Simulation summary

r2SCAN with HSE06 band edges gives the point defect N(O) in YBiO4 (space group No. 13) (Wyckoff position 4g (0.25, 0.45, 0.98)) (remark: further charges may be stable) a unpaired electrons (charge +3) of 0.00, a unpaired electrons (charge +2) of 1, a unpaired electrons (charge +1) of 0.00 and a unpaired electrons (charge -1) of 0.00.
r2SCAN+rVV10 predicts that the SrPtSb (10-10) surface (space group No. 187) (Sr-terminated, with Sb beneath) has a work function of 2.23 eV.
r2SCAN+rVV10 gives the K2MnS2 (010) surface (space group No. 72) (K-terminated, with S beneath) a surface energy of 0.31 J/m2.
r2SCAN gives the (001) surface of YAu (space group Cmcm) (ending in YAu over YAu) an outer atoms move out from slab middle (Y) of -0.11 Å and an outer atoms move out from slab middle (Au) of -0.08 Å.